Computed values

According to DFT-HSE06, Ca$_{2}$BiSbO$_{6}$ (space group #146) has a theoretical largest spacing between adjacent energy levels near the Fermi level of 3.644 eV and a theoretical HOMO-LUMO energy gap ΔE$_{HL}$ of 3.644 eV.